DFT results

With DFT (LDA), we obtain for the (010) surface plane of BaMgSi (#62) (11.9 Å slab) an electron affinity of 3.11 eV.